formula; space group; case; theory; remark; result
FeCoPt; P3m1; -; GGA-PBEsol; -; "average band velocity magnitude at E_F 2.716 10⁵ m/s; maximum atom-resolved spin moment 2.691 μB"
Ni3Si (trinickel silicide); Pm-3m, No. 221; -; GGA-PBEsol; -; average band velocity magnitude at E_F 1.681 10⁵ m/s
BiSb (bismuth antimonide); Fm-3m, No. 225; -; GGA-PBEsol; -; average band velocity magnitude at E_F 6.980 10⁵ m/s
SnPbGe2; Pmm2; -; r²SCAN; -; average band velocity magnitude at E_F 9.763 10⁵ m/s
α′-Ag3In; Pm-3m, No. 221; +0.8% biaxial strain in the (111) plane; GGA-PBE; -; "average band velocity magnitude at E_F 11.76 10⁵ m/s; average in-plane stress (tensile positive) 0.464 GPa"
LuIn3; Pm-3m, No. 221; -3.6% biaxial strain in the (001) plane; rev-vdW-DF2; doubtful; average band velocity magnitude at E_F 6.816 10⁵ m/s
BaGe (barium monogermanide); Cmcm, No. 63; -; LDA; doubtful; average band velocity magnitude at E_F 3.094 10⁵ m/s
TaHfN2; P4/mmm; -; LDA; -; average band velocity magnitude at E_F 10.35 10⁵ m/s
NiCu2; I4/mmm, No. 139; +1.6% biaxial strain in the (001) plane, other dimensions held; GGA-PBE; -; "average band velocity magnitude at E_F 4.291 10⁵ m/s; total energy per atom referenced to zero strain 5.562 meV per atom; average in-plane stress (tensile positive) 4.849 GPa"
In2Pb; Fm-3m, No. 225; -; SCAN; -; average band velocity magnitude at E_F 8.161 10⁵ m/s
AuPd3; Pm-3m; on the lattice of AuCu3; r²SCAN; -; average band velocity magnitude at E_F 3.630 10⁵ m/s
half-Heusler NbCoSb; F-43m; +2.4% biaxial strain in the (001) plane, other dimensions held; LDA; -; "average band velocity magnitude at E_F 1.988 10⁵ m/s; total energy per atom referenced to zero strain 24.41 meV per atom; average in-plane stress (tensile positive) 9.014 GPa"